{"compound": "ordered Ta0.5Nb0.5N", "space_group": "Pm, #6", "system": "neutral Nb vacancy defect (site 2 of 3), 24-site supercell, all Δμ = 0 relative to the elemental phases", "method": "DFT (PBE)", "defect formation enthalpy ΔH_f [eV]": 3.8}
{"compound": "Ti2NbAl9", "space_group": "C2/m, #12", "system": "Ga-on-Al substitution (site 1 of 4), 1 in every 18 substituted", "method": "DFT (PBE)", "remark": "doubtful: it relaxed to a cell whose proportions differ from the given one's by over 8%", "density of states N(E) averaged over approximately E_F ± 0.4 eV [states/eV per atom]": 0.362}
{"compound": "t-ZrO2", "system": "(100)-oriented surface, thickness t = 9.1 Å", "method": "DFT (PBE)", "ionization potential (IP) [eV]": 5.1}
{"compound": "Ta", "system": "(110) film, about 14 Å thick, with Ti for the outermost Ta", "method": "DFT (PBEsol)", "average nearest-neighbor distance [angstrom]": 2.745, "out-of-plane distance between the outermost atoms [angstrom]": 11.27, "distance from a substituted site to the nearest host atom in the film [angstrom]": 2.697}